| Crystal | Space group | Case | Functional | Remark | Result |
|---|---|---|---|---|---|
| a-InGaZnO4 with 6.9 surface OH sites per nm² | - | band of the Ga-O stretch of OH bonded to two Ga (mixed with the In-O stretch of OH bonded to Ga and In; the lower in wavenumber of 2 such; one mode per cell) at the reacting site after the step O-GaMe2* + H2O → O-GaMe(OH)* + CH4 (earlier: GaMe3 binds at O-H and loses Me as CH4), 1.2 nm² cell | rev-vdW-DF2 | not checked against measurements; one small patch, and a learned potential made the glass; the product may have lower forms; less sure, as it couples to atoms that were held | IR intensity per cell from the dynamic dipole normal to the surface 0.0 km/mol |
| HfO2 | Pca21 | La on Hf's site, charge +2, spin 3/2, about C1 symmetry, nucleus: O with 1 O at 2.08 Å and 4 Hf at 2.20 to 2.32 Å, 6.33 Å from the atom with the most spin | r²SCAN on HSE06 geometries | a lower, rearranged state exists; the ground state is unsure; the defect's images may have set the spin's place; the electron may be partly the host's own; in a test radical the isotropic part was over 25% off the all-electron value | Fermi contact hyperfine coupling a_iso of ¹⁷O -27.7 MHz; ¹⁷O anisotropic HFCC A_aniso (A∥ = A_iso + 2A_aniso) -20.6 MHz |
| α-quartz silica | P3_221 | S_O–F_O complex, net spin 1 μB at charge 0 and 0 μB at charge -1, in a metastable form at charge 0 | DD-r²SCAN | it has rearranged away from the named sites; one charge is never the lowest (negative U) | ΔQ (0/-1) 9.66 amu^½ Å; largest shift in atomic position between the relaxed 0 and -1 charge states 0.76 Å |
| zircon (ZrSiO4) | - | H_i–La_Zr complex, charge +2, spin 1, about C1 symmetry, nucleus: La with 8 O at 2.32 to 2.48 Å and 1 H at 2.67 Å, part of the defect, 4.73 Å from the atom with the most spin | DFT-HSE06 | the defect's images may have set the spin's place; the isotropic part lacks core polarization | A_iso(¹³⁹La) 21.4 MHz; anisotropic HF constant b of ¹³⁹La (defined by A∥ = a + 2b) 7.77 MHz |
| otherwise clean Si(001)-2×1 | - | band of the Sn-H stretch of SnH bonded to three Si (one mode per cell) at the reacting site before the step H* + H* → H2(g) (at the two atoms of one dimer (Si-H and Sn-H)), 2.4 nm² cell | rev-vdW-DF2 | - | average length of the stretching bonds 1.730 Å |
| corundum (aluminum oxide) | - | Zr_Al–Si_Al complex, charge +1, spin 1/2, about C1 symmetry, nucleus: Zr with 6 O at 1.99 to 2.19 Å, part of the defect and with the most spin | PBEsol on HSE06 geometries | this charge is never the stable one | integrated spin magnetization in the atom's Voronoi volume 0.641 electrons |
| O-O-bond-conserving cleavage of the Si-N bond of Si(NH2)3-N(SiH3)2 by H2O2 in water (cluster model of silicon nitride) | - | 3 further explicit waters, etchant at 1 mol/L, associative path | ωB97M-V/SMD//B3LYP-D4 | this method missed its lab check | ΔE_elec of the reactant complex vs. separated reactants -42.9 kJ/mol; electronic energy ΔE of the first TS (formation of the silicon-oxygen bond) with the isolated reactants as zero -8.4 kJ/mol; electronic energy of the first intermediate (adduct) relative to the separated reactants -72.7 kJ/mol; electronic energy of the hydrogen-transfer transition state (TS2) referenced to the infinitely separated reactants -37.2 kJ/mol; relative electronic energy of the second intermediate (adduct, separated reactants set to zero) -58.6 kJ/mol; third-transition-state electronic energy relative to separated reactants, Si-O bond making with H transfer -28.6 kJ/mol |
| the reaction Ru(cymene)(chd)* → Ru(cymene)* + chd* on Ru(0001) precovered with 5.0 O per nm² | - | 1.59 nm² cell, chd: 1,3-cyclohexadiene, cymene: p-cymene | harmonic transition-state theory on r²SCAN+rVV10//rev-vdW-DF2 | the same calculation in rev-vdW-DF2 missed its lab check on clean surfaces' barriers; the barrier may be too high, as the path starts above the reactants' lowest state; the path may rise further; only an estimate, as no saddle converged; may be too fast, as any rise to the separated fragments isn't counted | log₁₀ of the forward rate constant kf (s⁻¹) at 200 °C -0.6; log₁₀ of the forward rate constant kf (s⁻¹) at 300 °C 1.8; log₁₀ of the forward rate constant kf (s⁻¹) at 400 °C 3.5 |
| Co at the Σ5 (001) twist grain boundary in fcc Ir | - | substituting for Ir, 2.71 solute atoms per nm² | PBEsol + Landauer transport | the same calculation in r2SCAN missed its lab check on pure metals' clean boundaries; the functionals differ widely on the added resistance; what a magnetic solute adds depends strongly on the functional; the functionals differ on the solute's moment; may not be converged | excess specific resistance relative to the clean boundary 0.050 fΩ m²; RA product 0.650 fΩ m²; ⟨R⟩, average electron reflection probability 57.0 %; area-normalised Landauer conductance, G/A 0.8766 ×10¹⁵ S/m² |
| β-silicon nitride | - | Ge_Si–C_Si complex, net spin 0 μB at charge 0 and 1 μB at charge -1, in a metastable form at charge 0 | DFT-HSE06 | such values missed their lab check | Franck–Condon shift dFC in charge state 0, from the geometry of charge state -1 1.51 eV; HR factor, q = 0, starting at the q = -1 geometry 20; effective phonon energy at charge 0, 0/-1 configuration coordinate 70 meV; effective phonon energy at charge -1, 0/-1 configuration coordinate 40 meV; photoluminescence linewidth at 0 K for recombination of a valence-band hole with the defect in charge state -1 0.46 eV |
| In_Hf point defect close to the interface of amorphous HfO2 on amorphous InGaZnO4 | - | 5.7 Å into the amorphous HfO2 from interface 1, at a site bonded to 7 O | TASK | one site in one model; one charge is only metastable; the same calculation in HSE06 missed its lab check | 0/-1 trap level above the valence band edge of amorphous InGaZnO4 0.27 eV |
| amorphous indium-zinc oxide (1:2 In:Zn) | - | O atom (bonded to 2 In and 2 Zn; to 1 In and 3 Zn without the defect; 3.72 Å from the defect) at interstitial H (charge +1; as a hydroxyl; nearest metals Zn at 2.3 Å, In at 2.7 Å, Zn at 2.8 Å, In at 2.9 Å and Zn at 3.0 Å) | LAK on r²SCAN geometries | such values missed their lab check; a learned potential made the glass; includes a lasting rearrangement of the glass | ¹⁷O quadrupole coupling constant (C_Q) 3.79 MHz |